DFT-r2SCAN gives Ti₂CrCu in P4/mmm, tetragonal a magnetization of 0.18 T and a spin polarization P at the Fermi energy of -24 %.
DFT-r2SCAN gives FeRh₃Al₂ in P4/mmm, tetragonal a magnetization of 0.64 T and a spin polarization P at the Fermi energy of -47 %.
r2SCAN+U gives TlCdPuBr₆ in P-31c, trigonal a magnetization of 0.17 T.
r2SCAN+rVV10 predicts that Ca₈P₅ in Amm2, orthorhombic has a magnetization of 0.035 T and a spin polarization P at the Fermi energy of 100 %.
r2SCAN+rVV10 predicts that RbScPuBr₆ in P-31c, trigonal has a magnetization of 0.21 T.
DFT-r2SCAN gives KPu(PO₄)₂ in C2/m, monoclinic a magnetization of 0.18 T.
r2SCAN+rVV10 gives K4NaCe3Se8 in R-3m a magnetization of 0.024 T and a spin polarization P at the Fermi energy of 100 %.
DFT-r2SCAN gives ZnPtSbO₆ in P-31c, trigonal a magnetization of 0.11 T and a spin polarization P at the Fermi energy of -75 %.